Computed values

Calculations on H-covered Mo(111) surface (atomic H adlayer) (1.2 nm² surface supercell) with rev-vdW-DF2 yield a work function for an areal density of 8.3 adsorbates per nm² of 4.31 eV, a mean Bader charge per adsorbate at 8.3 per nm² of -0.43 e, a work function for an areal density of 11.6 adsorbates per nm² of 4.35 eV, a mean Bader charge per adsorbate at 11.6 per nm² of -0.42 e, a work function for an areal density of 14.1 adsorbates per nm² of 4.45 eV and a mean Bader charge per adsorbate at 14.1 per nm² of -0.40 e.